| Compound | Symmetry | Case | Theory | Remark | Substitution energy E_sub [eV] |
|---|---|---|---|---|---|
| AlPt3 | Pm-3m | sodium dopant on an aluminum site, substituted fraction x = 1/8 | AM05 | doubtful: it includes the strain energy of another functional's geometry | 2.88 |
| Al3Ni2Y | P6/mmm | silicon dopant on an aluminum site (site 1 of 2), substituted fraction x = 1/18 | r2SCAN-L | doubtful: it includes the strain energy of another functional's geometry | 0.18 |
| ScAs3S6 | P21/m | O substituting for S (site 2 of 6), 1 in 24 | BEEF-vdW | doubtful: it includes the strain energy of another functional's geometry | -1.19 |
| HfTa5C6 | C2/m | Sn substituting for Ta (site 3 of 3), 1 in 15 | HSE06 | - | 5.84 |
| InCa4Sb | P4/mmm | cadmium dopant on an antimony site, substituted fraction x = 1/4 | PBEsol | - | 2.68 |
| RuMgCa2O6 | C2/m | lithium dopant on a magnesium site, substituted fraction x = 1/4 | PBEsol | - | 2.49 |
| Nb3AsTe3 | P6_3/m | selenium dopant on a tellurium site, substituted fraction x = 1/18 | r2SCAN | - | -0.72 |
| Sb2Se2Te | R3m | nickel dopant on an antimony site (next to 3 Se and 3 Te), substituted fraction x = 1/14 | mBEEF | doubtful: it includes the strain energy of another functional's geometry | 0.49 |
| SnIn2Au4Sb | I4/mmm | gallium dopant on a tin site, substituted fraction x = 1/4 | SOGGA | doubtful: it includes the strain energy of another functional's geometry | 0.09 |
| Sn2RhLa | R-3m | palladium dopant on a rhodium site, substituted fraction x = 1/8 | PBEsol | - | -0.27 |
| TiPdAu6 | C2/m | Zn substituting for Pd, 1 in 4 | HSE06 | - | -0.19 |
| Te4O9 | R-3 | gold dopant on a tellurium site (6-fold site), substituted fraction x = 1/8 | SCAN+rVV10 | - | 5.71 |